Computed values

## gaseous SiFClBrI, name: bromochlorofluoroiodosilane
binary-encounter-Bethe (BEB) theory on G0W0 levels//ωB97X-D3(BJ) results
remark: this method missed its lab check
maximum total electron ionization cross section σ_max: 15.8 Å²

## cubic yttrium sesquioxide, pair made of a N atom occupying an O lattice site and a Si atom occupying an Y lattice site, defect charge +4, C1 point symmetry
r²SCAN results
mean Si–O distance (defect Si to 3 O neighbours): 1.635 angstrom
mean N–O distance (defect N to 2 O neighbours): 1.470 angstrom
total spin moment m_spin: 0 Bohr magnetons

## reaction ZrCp2* → Zr(cyclo[CCHCHCHCH])(Cp)* + H* on Al-terminated D023-ZrAl3(110)
harmonic transition-state theory on rev-vdW-DF2 results
remark: this method missed its lab check on barriers; an adsorbate's ring lies on the surface, and has nearly left its metal
log10 kb (s⁻¹ per site, unit coverages) at 300 °C: 1.7

## SiO2(101) (α-cristobalite, 4.9 single silanols/nm²), band of the Si-O stretch of OH bonded to Si (mixed with the bend of OH bonded to Si; motion of the slab's own bonds; the lower in wavenumber of 2 such; 2 modes per cell) at the reacting site before the step O-SiMe3* + SiH2(NEt2)2 → O-SiH2(NEt2)* + SiMe3(NEt2) (earlier: SiMe3(NMe2) binds at O-H and loses NMe2 as HNMe2), in-plane cell area of 1.6 nm²
r2SCAN+rVV10 results
bond length averaged over the stretching bonds: 1.631 angstrom
Cartesian harmonic force constant k coupling the two atoms along their bond: 26.1 eV/Å²
share of the assigned vibration in the band: 55 %